Simulation summary

Bi1 In1 Sn2 (#122), (112) facet by r²SCAN+rVV10 -> surface energy σ 0.48 J/m²
Fe3 Ga1 Si2 (#164), (10-13) facet, spin polarisation off by r2SCAN -> surface energy σ 2.29 J/m²
Lu3 Si4 (#71), (112) facet by r2SCAN -> surface energy σ 1.11 J/m²
Y3SnSe2 (C2/m), (131) surface by r2SCAN -> surface energy σ 0.58 J/m²
Ca1 F6 Na1 Y1 (#143), (01-11) facet by r2SCAN -> surface energy σ 0.72 J/m²
Ca3PdN (Pm-3m), (110) surface by r²SCAN+rVV10 -> surface energy σ 0.90 J/m²
BaSr2SiO5 (I4/mcm), (101) surface by r2SCAN (remark: may be polar) -> surface energy σ 1.36 J/m²
Ga1 Mg1 O4 Sc1 (#160), (10-11) facet by r2SCAN -> surface energy σ 1.24 J/m²
Ti2Ir6B (Fm-3m), (311) surface by r2SCAN -> surface energy σ 2.84 J/m²
Ti5Si2C3 MAX phase, (10-11) facet by r2SCAN -> surface energy σ 2.33 J/m²
CuAl2-type Mn2B, (332) facet by r2SCAN -> surface energy σ 2.61 J/m²
Al1 Hf1 Zn1 (#74), (112) facet by PBEsol -> surface energy σ 1.95 J/m²